GLLB-SC run on InS (space group Pnnm, orthorhombic) finished: direction-averaged hole mass mh (harmonic mean) = 0.822 m₀
LDA run on SO₂ (space group Aea2, orthorhombic) finished: direction-averaged hole mass mh (harmonic mean) = 1.890 m₀
SG4 run on Ba4Bi2S (space group I4/mmm), at 3 GPa finished: direction-averaged hole mass mh (harmonic mean) = 0.402 m₀
r²SCAN+D3(BJ) run on HfP₂O₆F₂ (space group P3̄m1, trigonal) (remark: doubtful) finished: direction-averaged hole mass mh (harmonic mean) = 2.144 m₀
r²SCAN+D3(BJ) run on Cd5PbS3Se3 (space group P3m1) finished: direction-averaged hole mass mh (harmonic mean) = 0.459 m₀
TASK run on SrCaPd2O6 (space group Amm2), -0.8% uniaxial strain along [010] finished: direction-averaged hole mass mh (harmonic mean) = 2.164 m₀
SCAN run on PbAg2GeO4 (space group I222), at 12 GPa finished: direction-averaged hole mass mh (harmonic mean) = 0.798 m₀
mTASK run on Lu₂SSe₂ (space group Immm, orthorhombic), +2% uniaxial strain along [001], other dimensions held finished: direction-averaged hole mass mh (harmonic mean) = 0.446 m₀
r2SCAN run on KLaSn₂O₆ (space group I4̄2m, tetragonal), +1% biaxial strain in the (001) plane (remark: doubtful) finished: direction-averaged hole mass mh (harmonic mean) = 1.469 m₀
PBEsol run on InAl₃BN₅ (space group R3m, rhombohedral) finished: direction-averaged hole mass mh (harmonic mean) = 0.682 m₀
SCAN run on Al₃B₂As₅ (space group I4̄m2, tetragonal) finished: direction-averaged hole mass mh (harmonic mean) = 0.281 m₀
PBEsol run on Sr₅Bi₂OTe (space group P4/mmm, tetragonal) finished: direction-averaged hole mass mh (harmonic mean) = 0.157 m₀
TM run on Sr₂SiO₄ (space group I4/mmm, tetragonal) finished: direction-averaged hole mass mh (harmonic mean) = 1.163 m₀
HSE06 run on K2NiF4-type Ba₂ZrO₄, +1.5% shear strain between [001] and [100] (remark: doubtful) finished: direction-averaged hole mass mh (harmonic mean) = 1.480 m₀
rVV10 run on C₃₂H₂₂Br₂O₂ (space group P1̄, triclinic) (remark: doubtful) finished: direction-averaged hole mass mh (harmonic mean) = 1.441 m₀
SCAN+rVV10 run on trigonal Se (space group P3₁21, trigonal), +4.5% shear strain between [11-20] and [0001] (remark: doubtful: it relaxed to a cell whose proportions differ from the given one's by over 8%) finished: direction-averaged hole mass mh (harmonic mean) = 0.321 m₀, median of the optical transition energies = 3.400 eV, strain energy per atom = 3.872 meV per atom, shear stress τ = 1.004 GPa; vs lab value: unstrained Se (trigonal, P3121): hole mass = 1.4 m_e (density-of-states)
EV93 run on V₂WO₈ (space group P1, triclinic), P1 order with 75% unlike pairs finished: direction-averaged hole mass mh (harmonic mean) = 2.177 m₀
PBEsol run on ordered In₀.₂Al₀.₈As₀.₈Sb₀.₂ (space group R3m, rhombohedral), -1% biaxial strain in the (0001) plane finished: direction-averaged hole mass mh (harmonic mean) = 0.227 m₀, strain energy per atom = 2.201 meV per atom, mean in-plane stress (negative in compression) = -1.402 GPa
GLLB-SC run on SrPbH₂O₂ClBr (space group P3m1, trigonal), +1.6% uniaxial strain along [11-20] finished: direction-averaged hole mass mh (harmonic mean) = 2.132 m₀
r2SCAN run on chalcopyrite AgGaS₂ finished: direction-averaged hole mass mh (harmonic mean) = 0.531 m₀, median of the optical transition energies = 6.097 eV
SCAN+rVV10 run on Ti3Pt2NiSi3 (space group Cm) (remark: doubtful) finished: direction-averaged hole mass mh (harmonic mean) = 0.940 m₀
r2SCAN run on coesite (SiO2) (space group C2/c), -2% biaxial strain in the (100) plane finished: direction-averaged hole mass mh (harmonic mean) = 3.171 m₀, median of the optical transition energies = 14.40 eV, strain energy per atom = 7.215 meV per atom, mean in-plane stress (negative in compression) = -4.710 GPa
LDA run on C₆H₉N₃S₂ (space group P2₁, monoclinic), +3% biaxial strain in the (001) plane (remark: doubtful) finished: direction-averaged hole mass mh (harmonic mean) = 7.569 m₀
HSE06 run on Cs₂CoSeSF (space group Cm, monoclinic) (remark: doubtful) finished: direction-averaged hole mass mh (harmonic mean) = 1.470 m₀